Task: estimate the PET-MAD-S 1.6 (machine-learned potential) result for monoclinic ZnCd₅Se₃S₃ in Pm, no. 6.
Answer: atomic volume 26.0 Å^3/atom